Task: estimate the derived from G0W0 from HSE06 result for Y2Si3O9 in P6_3/mcm, no. 193.
Answer: band gap increase from HSE06 to G0W0 1.66 eV

Task: estimate the r2SCAN+rVV10 result for SiTe in Cmc21.
Answer: shear modulus 19 GPa and E-modulus 46 GPa

Task: estimate the diffusion Monte Carlo on cohesion (with LDA's fixed nodes, against r2SCAN) result for Cs2KSbF6 in Fm-3m, no. 225.
Answer: cohesive energy correction ΔE_coh from diffusion quantum Monte Carlo -0.01 eV per atom

Task: estimate the r2SCAN meta-GGA result for full-Heusler ScCo2Sn.
Answer: shear modulus 88 GPa and E-modulus 213 GPa

Q: What does the free ion's multiplets give for YbPtIn in P-62m, no. 189?
A: The effective paramagnetic moment μ_eff of the isolated f-electron ion at 300 K is 4.5 μB.

Q: What does DFT (PBEsol) give for V3Zn in Cmmm, no. 65?
A: The incompressibility is 174 GPa.

In experiments on MgSe (phase not stated), the cohesive energy is 662 kJ/mol (heats of formation).
Q: What does AFQMC on cohesion (with the RPA's size correction) give for B1 magnesium selenide?
A: The AFQMC cohesive energy is 3.595 eV per atom and the correlation fraction of the cohesive energy (E_coh^corr/E_coh) is 34 %.

Q: What does a photovoltaic cell's simulation (drift-diffusion, with HSE06's gap and AMSET on r2SCAN's bands) give for InGeSe in R-3m, no. 166?
A: The monochromatic cell efficiency η at 638 nm is 14.8 %, the fill factor (FF) under a 638 nm laser is 71 %, the short-circuit responsivity under a 638 nm laser is 490 mA/W and the open-circuit voltage (V_OC) at a laser wavelength of 638 nm is 0.43 V.

Task: estimate the r2SCAN meta-GGA result for Ba4ZnSi3 in Amm2, no. 38.
Answer: density ρ 4.39 g/cm3, energy above the lowest-energy combination of other phases 40 meV atom⁻¹ and DOS(E_F) 0.44 per eV per atom

Task: estimate the HSE06 hybrid DFT result for Ba3SiO5 in I4/mcm.
Answer: calculated band gap 4.97 eV

Q: What does r2SCAN meta-GGA give for ScCuSn in P63mc?
A: The calculated band gap is 0.00 eV.

Task: estimate the r2SCAN meta-GGA result for a LiMoN2(01-15) slab in R3m, no. 160.
Answer: surface energy γ 1.01 J/m²

Task: estimate the r2SCAN meta-GGA result for Mg5Te4Se in I4/mmm, no. 139.
Answer: ΔE_f -1.06 eV per atom

Q: What does r2SCAN meta-GGA give for a CsN2(100) slab in Immm, no. 71?
A: The surface energy γ is 0.18 J/m².

Q: What does r2SCAN meta-GGA give for ZrTiZnN in Cmcm, no. 63?
A: The density ρ is 6.51 g/cm3, the energy above the lowest-energy combination of other phases is -18 meV atom⁻¹, the energy of cohesion is 5.37 eV per atom and the DOS(E_F) is 0.50 per eV per atom.

Q: What does r2SCAN meta-GGA give for the (01-18) surface of Ca3MgTe4 in R-3m?
A: The surface energy γ is 0.32 J/m².